Calculated properties

Formula, Symmetry, System, Method, Remark, Highest optical phonon frequency at Γ [1/cm]
CuNb2Sb3, No. 115, -, PET-OMAD-S (machine-learned potential), without LO-TO splitting, 228
WTiMo2Te8, No. 25, -, rVV10, without LO-TO splitting, 265
Zr2CoNi, No. 11, under 4 GPa pressure, r2SCAN, without LO-TO splitting, 232
LaCo2SnSi, No. 107, -, r2SCAN, without LO-TO splitting, 381
Sc2NbZn, P4/mmm, -2.4% biaxial strain in the (100) plane, HSE06, without LO-TO splitting, 240
La2CoSn, No. 160, -, r2SCAN, without LO-TO splitting, 182
Tl2HSBr, No. 99, in the unit cell of Tl2HSI, PET-OMat-S (machine-learned potential), without LO-TO splitting, 2601
GaAlNSb, No. 31, -, PBEsol, without LO-TO splitting, 643